Simulation summary

3R-Se2W
functional: r2SCAN+rVV10
distance to the next valence band: 1.59 eV

chalcopyrite InLiTe2
functional: r2SCAN+rVV10
distance to the next valence band: 0.01 eV

monoclinic F8OPa2 in C2/m, No. 12
functional: DFT (r2SCAN)
distance to the next valence band: 0.05 eV

orthorhombic BCsNa2S2Se in Pmmn, No. 59
functional: r2SCAN+rVV10
distance to the next valence band: 0.00 eV

KAu(SO4)2 in C2/c
functional: DFT (r2SCAN)
distance to the next valence band: 0.25 eV

monoclinic BiF7Sr in P2_1/m, No. 11
functional: DFT (r2SCAN)
distance to the next valence band: 0.02 eV

CaAl4O7 in C2/c
functional: DFT (r2SCAN)
distance to the next valence band: 0.00 eV

Cu2CrS4 in P-42m
functional: r2SCAN+rVV10
distance to the next valence band: 0.04 eV

Ca5PbSe6 in C2/m
functional: r2SCAN+rVV10
distance to the next valence band: 0.18 eV

monoclinic AgLa2NaSe4 in P2/m, No. 10
functional: r2SCAN+rVV10
distance to the next valence band: 0.13 eV

monoclinic Ag2GeS2Se2Sr in C2, No. 5
functional: DFT (r2SCAN)
distance to the next valence band: 1.74 eV

cubic Mg6O8Sn in Fm-3m, No. 225
functional: DFT (r2SCAN)
distance to the next valence band: 0.00 eV

tetragonal Cl4Cs2Pt in P4/mmm, No. 123
functional: r2SCAN+rVV10
distance to the next valence band: 0.00 eV

trigonal Ba2ClFO in P3m1, No. 156
functional: r2SCAN+rVV10
distance to the next valence band: 0.10 eV

rhombohedral B2H6Sr in R3m, No. 160
functional: r2SCAN+rVV10
distance to the next valence band: 0.78 eV

Li2V2O5F2 in Cc
functional: DFT (r2SCAN)
distance to the next valence band: 0.00 eV

monoclinic C8H11N9O5 in P2_1/m, No. 11
functional: r2SCAN+rVV10
distance to the next valence band: 0.02 eV

KNaSe in Pnma
functional: r2SCAN+rVV10
distance to the next valence band: 0.00 eV

tetragonal Cs10SeTe4 in I4/m, No. 87
functional: r2SCAN+rVV10
distance to the next valence band: 0.00 eV

hexagonal BF2GaO3Ra in P6_3/m, No. 176
functional: DFT (r2SCAN)
distance to the next valence band: 0.00 eV

orthorhombic ClH3O3Zn2 in Pnma, No. 62
functional: DFT (r2SCAN)
distance to the next valence band: 0.03 eV

monoclinic CdO5PTl in C2/c, No. 15
functional: DFT (r2SCAN)
distance to the next valence band: 0.36 eV

(NH4)4(HTeOF3)(HTeSO5F3)(SO4) in P1
functional: r2SCAN+rVV10
distance to the next valence band: 0.01 eV

monoclinic C16H18N2O3 in P2_1, No. 4
functional: r2SCAN+rVV10
distance to the next valence band: 0.00 eV

orthorhombic AgCu2LiO2 in Ibam, No. 72
functional: DFT (r2SCAN)
distance to the next valence band: 0.10 eV

CdInPSe in R3m
functional: r2SCAN+rVV10
distance to the next valence band: 0.00 eV

K2YF5 in Pnma
functional: DFT (r2SCAN)
distance to the next valence band: 0.00 eV

K2Zn3(SeO3)4 in C2/c
functional: DFT (r2SCAN)
distance to the next valence band: 0.00 eV

trigonal AgInP2Se6 in P-31c, No. 163
functional: r2SCAN+rVV10
distance to the next valence band: 0.00 eV

monoclinic C9H12N2O in P2_1, No. 4
functional: r2SCAN+rVV10
distance to the next valence band: 0.00 eV

monoclinic Al2Se5Sn2 in C2/m, No. 12
functional: r2SCAN+rVV10
distance to the next valence band: 1.08 eV

tetragonal BrI4Na5 in I4/mmm, No. 139
functional: r2SCAN+rVV10
distance to the next valence band: 0.00 eV